Calculated properties

DD-r²SCAN gives a Zr–H defect pair (Zr<sub>Si</sub>–H<sub>i</sub>) in low quartz (SiO<sub>2</sub>) (spin magnetic moments of 1 and 0 μB in charge states 0 and -1, respectively, metastable in charge state 0) (remark: one charge is never the lowest (negative U); such values missed their lab check) a Franck–Condon relaxation energy in charge state 0 after a vertical transition from charge state -1 of 2.34 eV and a Franck–Condon relaxation energy in charge state -1 after a vertical transition from charge state 0 of 3.24 eV.
r²SCAN-D4//ωB97X-D3(BJ) gives gaseous Ni((CH3)3CNH)(acac) (acac: acetylacetonate) (remark: the singlet is spin-contaminated, so the true gap may be twice this) a singlet–triplet energy difference (singlet minus triplet) of 22.5 kJ/mol.
r²SCAN gives Br diffusing interstitially in cubic Pd in Fm-3m (highest-lying saddle configuration for diffusion in 3D, bromine neighboured by 6 Pd, host palladium dislodged from lattice sites) (remark: run without spin, though r2SCAN would give the crystal moments) a lower local-mode energy ħω_⊥ of bromine transverse to the path (frozen host) of 18 meV and a ħω of Br (stiffer of two modes perpendicular to the path, fixed host) of 41 meV.
r²SCAN on HSE06 geometries gives Ca on Hf's site next to N on O's site in monoclinic HfO2 in P21/c (charge +2, spin 1/2, on the O site with 3 Hf at a mean 2.08 Å, about C1 symmetry, nucleus: Hf with 6 O at 2.01 to 2.24 Å, 3.14 Å from the atom with the most spin) a Voronoi spin population of the atom of 0.010 electrons.